First-principles data

WCo₄NiSi₉ (R3m), uniaxially strained by -2.4% along [11̄00]; GGA-PBEsol; computed Eg 0.0 eV
PuAl (P4/mmm); OFR2; net magnetization 2.6 μB/atom
C₂₂H₂₄S₂ (P1̄); HSE06+D3 (remark: doubtful); reciprocal of the direction-averaged inverse hole effective mass 3.932 mₑ
In6AlP3As4 (R3m); r²SCAN; volume 21 Å³ per atom
Cs2MgBr2Cl2 (I4/mmm); HSE; volume 34 Å³ per atom
Mn₅Ge (R32); GGA-PBEsol (remark: not the ground state); c13 146.3 GPa; c33 426.0 GPa; c44 30.45 GPa; maximum local spin moment 0.736 μB; Poisson's ratio (Hill) 0.402; isotropic aggregate VP 5.904 km/s
Ta₅WCr₄ (P4/mmm), at p = 3 GPa; HSE; computed Eg 0.0 eV
V6Zn2N (P4/mmm); r²SCAN; enthalpy of formation -0.4 eV atom⁻¹
Au6PbBi (Pmm2); AM05; computed Eg 0.0 eV
TiNb₃W₃Al (R3), uniaxially strained by +1.5% along [112̄0]; r²SCAN-L; electronic density of states near the Fermi level (within about 0.2 eV) 0.606 states/eV per atom
Mg3Ni2PdGa3 (P-6), +2% uniaxial strain along [11-20], other dimensions held; vdW-DF; electronic density of states near the Fermi level (within about 0.2 eV) 0.440 states/eV per atom
RbCrI3 (C2/m), spins ferromagnetic; r²SCAN; maximum local spin moment 3.791 μB
CuSF (C2/m); rVV10; electronic density of states near the Fermi level (within about 0.2 eV) 0.496 states/eV per atom
Ba₂Au₅BiSb₂ (P4̄m2); HSE (remark: doubtful: it includes the strain energy of another functional's geometry); enthalpy of formation -0.4 eV atom⁻¹
PbSnMgSe₃ (P2₁/m); SevenNet-0 (machine-learned potential) (remark: without LO-TO splitting); highest-frequency Γ mode without LO–TO splitting 253 cm-1
Pd₃C (R3̄c); r²SCAN; electronic density of states near the Fermi level (within about 0.2 eV) 0.409 states/eV per atom